Computed values

Calculations on an O vacancy with 2 La in place of 2 Hf beside it near the interface of amorphous HfO2 on monolayer WSe2 (2.0 Å into the amorphous HfO2 from interface 1) with HSE06+D3(BJ) (remark: one site in one model; the defect moves or rebonds away from this site; includes a wider rearrangement of the stack; a lower structure may be missing; a hybrid's energy for a metal is a doubtful reference; not checked against measurements) yield a passivation reaction energy (negative if exothermic) exchanging atoms with double hcp La and hcp Hf (Fermi level at mid-gap of monolayer WSe2) of 0.01 eV.